Calculated properties

With HSE06 hybrid DFT, we obtain for Nb on Mo's site beside P on S's site in free-standing monolayer 2H-MoS2 (remark: such sites, shapes and spins missed their lab check) a Q_B(P) at q = -1 of -0.49 e, a total magnetic moment (spin only) in charge state -2 of 0.0 μ_B, a nearest-neighbor Nb–S distance in charge state -2 of 2.44 Å, a Q_B(Nb) at q = -2 of 1.63 e, a nearest-neighbor P–Mo distance in charge state -2 of 2.44 Å and a Q_B(P) at q = -2 of -0.57 e.
Calculations on a neutral P atom on N's site in GaN(000-1):H (three-quarters of the surface atoms H-terminated, A = 1.05 nm² per cell) with r²SCAN+rVV10 yield a Bader charge of the P atom (in the top atomic layer (a covered site)) of -0.24 e, a Bader charge of the P atom (in the top atomic layer (a threefold site)) of -1.03 e, a q_Bader(P), third atomic layer of -1.13 e and an atoms-in-molecules charge of P, fifth atomic layer of -1.11 e.